* BiFe2Ba3O9 [#164]: r2SCAN DOS within ~0.4 eV of EF 0.128 states/eV per atom, spin polarization P close to the Fermi level 29.09 %, largest atomic spin magnetic moment 3.700 μ_B